Calculated properties

When an In atom (bonded to 3 C, and to O of the surface) of intact adsorbed InMe3 on clean (1̄11) face of HfO₂ in the monoclinic phase (coverage 0.76 × 10¹⁴ cm⁻²) is calculated with PBEsol ΔSCF on r²SCAN+rVV10 geometries (remark: not checked against measurements), the core-level shift (CLS) of In 3d5/2 relative to indium coordinated by 3 C in a free trimethylindium molecule is -1.42 eV.